Computed values

We ran rev-vdW-DF2 on Al(CH3)3 adsorbed on an aluminum-terminated Al3Ti(110) slab precovered with 6.4 iodine atoms per nm² (cell cross-section 1.4 nm^2) (remark: the layer has a lower arrangement that the search missed) and found that its length of the longest Al-C bond within the adsorbed species is 1.98 Å.